crystal	space group	case	functional	remark	result
W4V2CN5	P3m1	on the lattice of Nb4V2CN5	hybrid DFT (HSE06)	-	calculated band gap Eg 0.00 eV
double perovskite Sr2AlTaO6	Fm-3m	at 5 GPa	PET-OMAD-S (machine-learned potential)	-	cell volume per atom 11.4 Å³/atom
Zr₂ZnN	Cmcm	-	hybrid DFT (HSE06)	-	calculated band gap Eg 0.00 eV
NaCaScF₆	P3	-	DFT-PBEsol	-	low-frequency dielectric constant 12.3
Na₃MoO₃F₃	R3	-	hybrid DFT (HSE06)	-	calculated band gap Eg 5.59 eV
ScPt₆In	P4/mmm	-	hybrid DFT (HSE06)	-	calculated band gap Eg 0.00 eV
AgBiSBr₂	Cmcm	-	DFT (r2SCAN)	-	density 6.372 g/cm^3; average nearest-neighbor distance 2.729 Å; unit-cell parameter a 4.080 Å; lattice parameter b 14.20 Å; cell length c 9.154 Å; avg. NN distance at the Br site (10 neighbors) 3.387 Å
MgScCu₂	Fm-3m	-	hybrid DFT (HSE06)	-	ΔEf -0.20 eV per atom
ZrCuGa₂	P4/nmm	-	MACE-MPA-0 (machine-learned potential)	without LO-TO splitting	highest Γ-point phonon frequency 216 1/cm
antiperovskite Ca₃AuN	-	+2.4% uniaxial strain along [001], other dimensions held	hybrid DFT (HSE06)	-	lowest optical phonon frequency at Γ (imaginary shown as negative) 62.80 1/cm
Ba4Pd2CuAuP4	Imm2	-	r²SCAN+SOC	-	ΔEf -1.03 eV per atom
Rh4NiPtAl6	I4/mmm	-	DFT-PBEsol	-	density of electronic states g(E) within roughly 0.4 eV on either side of the Fermi level 0.415 states/eV per atom
Ti2TaSn	Ama2	-	DFT-PBEsol	doubtful	intrinsic resistivity at 300 K 156.6 uOhm cm
MgSiF₆	Fm-3m	-	PET-MAD-S 1.6 (machine-learned potential)	-	bulk modulus B0 92 GPa
TiCoNi	Imma	-	vdW-DF-cx	doubtful: it includes the strain energy of another functional's geometry	mixing energy relative to TiCo₂ and TiNi₂ in the Fd-3m structure 26.74 meV per atom
Pb₂MgN₆C₆O₆	R-3	-	DFT (r2SCAN)	-	lowest optical phonon frequency at Γ (imaginary shown as negative) 59.21 1/cm